Simulation summary

When the reaction [C2H5S]* + HfCl4 → Cl* + [C2H5S]HfCl3* at a full inhibitor layer of ethanethiol (bound by EtSH → C2H5S* + ½ H2; 6.1 per nm²), less one molecule per cell, on bare W(110) (1.48 nm² cell) is calculated with rev-vdW-DF2//r2SCAN+rVV10 (remark: not checked against measurements; the separated products may be too high), the ΔE$_{r}$ for non-interacting reactants going to non-interacting products is 0.75 eV.